DFT results

| Crystal | Symmetry | Case | Method | Remark | Result |
|---|---|---|---|---|---|
| monoclinic C8H2Cl2O4Zn | P21/c | - | r²SCAN+rVV10 | - | exfoliation energy 10.6 meV/Å²; exfoliation energy 8 meV/atom; layer ionisation energy 6.60 eV; layer electron affinity 3.36 eV; layer thickness between outermost nuclei 14.71 Å |
| Si-I | - | Te–C complex (TeSi–CSi) | HSE06 hybrid DFT | - | net spin moment (charge +1) 1 μB; net spin moment (charge 0) 0 μB |
| hexagonal ScHBrCl | P63mc | - | r²SCAN+rVV10 | - | theoretical band gap 3.11 eV |
| ZnTe | - | diffusion of interstitial C, zinc-blende, charge state 0 | RPA+ on HSE06's orbitals | this method missed its lab check | migration barrier (in all three dimensions) 0.90 eV |
| MgZnS2 | P-4m2 | interstitial H, in the growth that favours it most | r²SCAN with HSE06 band edges | - | formation energy with Fermi level at valence band top (charge +1) -0.11 eV; formation energy with Fermi level at valence band top (charge -1) 4.57 eV |
| monoclinic Ga(SO4)F | C2/c | (10-1) facet, outermost layer O, subsurface GaSO2F | r2SCAN meta-GGA | - | filled surface states above valence top 0.49 eV; empty surface states below conduction bottom 0.18 eV; tensile surface stress averaged over directions 0.9 N/m |
| trigonal ordered Mg0.125Cd0.875O | P3m1 | H interstitial (H_i) | r²SCAN with HSE06 band edges | - | transition level above valence band (+1/0) 1.44 eV; transition level below conduction band (+1/0) 0.02 eV |
| orthorhombic MgPt3O6 | Cmmm | O-site F (FO), crystallographic position 4j, x/a = 0, y/b = 0.15, z/c = 0.5 | r²SCAN with HSE06 band edges | further charges may be stable | zero phonon line (electron capture at charge +1) 0.73 eV; relaxation energy (electron capture at charge +1) 0.24 eV; mean phonon energy (electron capture at charge +1) 38 meV; lower bound on the Huang Rhys factor (electron capture at charge +1) 6.4; classical barrier to nonradiative capture (electron capture at charge +1) 0.24 eV; emission peak if radiative (electron capture at charge +1) 0.48 eV |